Crystal; Symmetry; Functional; Remark; Mixing energy relative to TiO2 and GeO2 in the P6222 structure [meV atom⁻¹]
TiGe2O6; #21; vdW-DF-cx; doubtful: the cell and its end members may not have kept one structure; -22.74
Ti2GeO6; #21; PBEsol+U; doubtful: it includes the strain energy of another functional's geometry; -20.79